{"formula": "hexafluorobutadiene adsorbed on fluorinated α-Al2O3(0001), with 15.3 bridging F per nm²", "case": "coverage 0.73 per nm², intact", "xc": "r2SCAN+rVV10", "substrate deformation energy E_def,sub [eV]": 0.00, "adsorbate deformation energy [eV]": 0.06, "ΔE_int of the deformed adsorbate and slab [eV]": -0.51, "dispersion component of the adsorption energy from the nonlocal correlation functional [eV]": -0.36}
{"formula": "WF6 adsorbed on β-Si3N4(0001) with 6.0 OH and 6.0 NH per nm²", "case": "coverage 0.67 per nm², intact", "xc": "r2SCAN+rVV10", "remark": "the surface is metastable, as it has a lower form; a bond of the surface opens", "substrate deformation energy E_def,sub [eV]": 1.68, "adsorbate deformation energy [eV]": 2.50, "ΔE_int of the deformed adsorbate and slab [eV]": -4.89, "dispersion component of the adsorption energy from the nonlocal correlation functional [eV]": -0.37}
{"formula": "NMe3 adsorbed on bare Si(100), with buckled dimers (p(2×2))", "case": "molecular adsorption, coverage 0.85 nm⁻²", "xc": "r2SCAN+rVV10", "substrate deformation energy E_def,sub [eV]": 0.32, "adsorbate deformation energy [eV]": 0.09, "ΔE_int of the deformed adsorbate and slab [eV]": -2.29, "dispersion component of the adsorption energy from the nonlocal correlation functional [eV]": -0.33}
{"formula": "(3-aminopropyl)triethoxysilane adsorbed on amorphous Si2N2O with 1.7 NH2, 3.4 OH and 3.4 NH per nm²", "case": "coverage 0.85 per nm², intact", "xc": "r2SCAN+rVV10", "remark": "one small patch, and a learned potential made the glass; the surface is metastable, as it has a lower form", "substrate deformation energy E_def,sub [eV]": 0.52, "adsorbate deformation energy [eV]": 0.10, "ΔE_int of the deformed adsorbate and slab [eV]": -2.12, "dispersion component of the adsorption energy from the nonlocal correlation functional [eV]": -0.65}
{"formula": "CH3F adsorbed on Ru(0001), with a quarter layer of O in hcp hollows (2×2)", "case": "coverage 0.99 per nm², intact", "xc": "r2SCAN+rVV10", "substrate deformation energy E_def,sub [eV]": 0.01, "adsorbate deformation energy [eV]": 0.02, "ΔE_int of the deformed adsorbate and slab [eV]": -0.65, "dispersion component of the adsorption energy from the nonlocal correlation functional [eV]": -0.22, "ZPE change on adsorption [eV]": 0.04, "highest harmonic vibrational frequency of the adsorbate [cm-1]": 3159}
{"formula": "NO adsorbate on non-crystalline SiO2 with an areal density of 4.1 OH groups per nm²", "case": "molecular adsorption, coverage 0.69 nm⁻²", "xc": "r2SCAN+rVV10", "remark": "one small patch, and a learned potential made the glass; the surface is metastable, as it has a lower form", "substrate deformation energy E_def,sub [eV]": 0.01, "adsorbate deformation energy [eV]": 0.00, "ΔE_int of the deformed adsorbate and slab [eV]": -0.29, "dispersion component of the adsorption energy from the nonlocal correlation functional [eV]": -0.10, "ZPE change on adsorption [eV]": 0.03, "highest harmonic vibrational frequency of the adsorbate [cm-1]": 1974}
{"formula": "HfI4 adsorbed on the clean Cu(111) surface", "case": "molecular adsorption, coverage 1.14 nm⁻²", "xc": "r2SCAN+rVV10", "substrate deformation energy E_def,sub [eV]": 0.26, "adsorbate deformation energy [eV]": 2.65, "ΔE_int of the deformed adsorbate and slab [eV]": -5.67, "dispersion component of the adsorption energy from the nonlocal correlation functional [eV]": -1.09, "ZPE change on adsorption [eV]": 0.00, "highest harmonic vibrational frequency of the adsorbate [cm-1]": 159}
{"formula": "SiMe3(NHSiMe3) adsorbed on Ir(111), with a quarter layer of O in fcc hollows (2×2)", "case": "molecular adsorption, coverage 0.98 nm⁻²", "xc": "r2SCAN+rVV10", "substrate deformation energy E_def,sub [eV]": 0.05, "adsorbate deformation energy [eV]": 0.18, "ΔE_int of the deformed adsorbate and slab [eV]": -1.47, "dispersion component of the adsorption energy from the nonlocal correlation functional [eV]": -0.82}
{"formula": "Mo(C6H6)2 adsorbate on non-crystalline HfO2 with an areal density of 6.7 OH groups per nm²", "case": "molecular adsorption, coverage 0.84 nm⁻²", "xc": "r2SCAN+rVV10", "remark": "one small patch, and a learned potential made the glass", "substrate deformation energy E_def,sub [eV]": 0.05, "adsorbate deformation energy [eV]": 0.03, "ΔE_int of the deformed adsorbate and slab [eV]": -1.23, "dispersion component of the adsorption energy from the nonlocal correlation functional [eV]": -0.68}
{"formula": "pyrrole adsorbed on bare cubic TaN(100), distorted", "case": "molecular adsorption, coverage 0.65 nm⁻²", "xc": "r2SCAN+rVV10", "remark": "the thin slab distorts; the surface is metastable, as it has a lower form", "substrate deformation energy E_def,sub [eV]": 0.82, "adsorbate deformation energy [eV]": 3.25, "ΔE_int of the deformed adsorbate and slab [eV]": -6.09, "dispersion component of the adsorption energy from the nonlocal correlation functional [eV]": -0.54}
{"formula": "H2Se/anatase TiO2(101) adsorption system with a bare substrate", "case": "molecular adsorption, coverage 0.86 nm⁻²", "xc": "r2SCAN+rVV10", "substrate deformation energy E_def,sub [eV]": 0.11, "adsorbate deformation energy [eV]": 0.00, "ΔE_int of the deformed adsorbate and slab [eV]": -0.82, "dispersion component of the adsorption energy from the nonlocal correlation functional [eV]": -0.19, "ZPE change on adsorption [eV]": 0.07, "highest harmonic vibrational frequency of the adsorbate [cm-1]": 2418}
{"formula": "H2 on hydroxylated bixbyite In2O3(111) with 3.4 bridging OH per nm²", "case": "molecular adsorption, coverage 0.56 nm⁻²", "xc": "r2SCAN+rVV10", "substrate deformation energy E_def,sub [eV]": 0.00, "adsorbate deformation energy [eV]": 0.00, "ΔE_int of the deformed adsorbate and slab [eV]": -0.12, "dispersion component of the adsorption energy from the nonlocal correlation functional [eV]": -0.05, "ZPE change on adsorption [eV]": 0.07, "highest harmonic vibrational frequency of the adsorbate [cm-1]": 4312}
{"formula": "MoF6 adsorbed on freestanding monolayer h-BN", "case": "molecular adsorption, coverage 0.74 nm⁻²", "xc": "r2SCAN+rVV10", "substrate deformation energy E_def,sub [eV]": 0.00, "adsorbate deformation energy [eV]": 0.00, "ΔE_int of the deformed adsorbate and slab [eV]": -0.31, "dispersion component of the adsorption energy from the nonlocal correlation functional [eV]": -0.20}
{"formula": "atomic H adsorbed on a free monolayer of WSe2", "case": "coverage 0.66 per nm²", "xc": "r2SCAN+rVV10", "substrate deformation energy E_def,sub [eV]": 0.39, "ΔE_int of the deformed adsorbate and slab [eV]": -1.32, "dispersion component of the adsorption energy from the nonlocal correlation functional [eV]": -0.04, "ZPE change on adsorption [eV]": 0.20, "highest harmonic vibrational frequency of the adsorbate [cm-1]": 1278}
{"formula": "BF3 on clean TiN(100)", "case": "molecular adsorption, coverage 0.86 nm⁻²", "xc": "r2SCAN+rVV10", "substrate deformation energy E_def,sub [eV]": 0.37, "adsorbate deformation energy [eV]": 2.47, "ΔE_int of the deformed adsorbate and slab [eV]": -4.81, "dispersion component of the adsorption energy from the nonlocal correlation functional [eV]": -0.26, "ZPE change on adsorption [eV]": 0.02, "highest harmonic vibrational frequency of the adsorbate [cm-1]": 1111}
{"formula": "Si(OEt)4 adsorbed on Ge(100)-(2×1), with one H on each dimer atom", "case": "molecular adsorption, coverage 0.78 nm⁻²", "xc": "r2SCAN+rVV10", "substrate deformation energy E_def,sub [eV]": 0.00, "adsorbate deformation energy [eV]": 0.03, "ΔE_int of the deformed adsorbate and slab [eV]": -0.58, "dispersion component of the adsorption energy from the nonlocal correlation functional [eV]": -0.45}
{"formula": "WF6 adsorbed on amorphous InGaZnO4 with 6.9 OH per nm²", "case": "coverage 0.86 per nm², intact", "xc": "r2SCAN+rVV10", "remark": "one small patch, and a learned potential made the glass; the surface is metastable, as it has a lower form; a bond of the surface opens", "substrate deformation energy E_def,sub [eV]": 3.97, "adsorbate deformation energy [eV]": 4.17, "ΔE_int of the deformed adsorbate and slab [eV]": -10.34, "dispersion component of the adsorption energy from the nonlocal correlation functional [eV]": -0.40}
{"formula": "AsH3 adsorbed on the clean W(110) surface", "case": "molecular adsorption, coverage 0.88 nm⁻²", "xc": "r2SCAN+rVV10", "remark": "at best metastable, as a reacted form is lower in r2SCAN+rVV10", "substrate deformation energy E_def,sub [eV]": 0.06, "adsorbate deformation energy [eV]": 0.05, "ΔE_int of the deformed adsorbate and slab [eV]": -1.37, "dispersion component of the adsorption energy from the nonlocal correlation functional [eV]": -0.25, "ZPE change on adsorption [eV]": 0.06, "highest harmonic vibrational frequency of the adsorbate [cm-1]": 2187}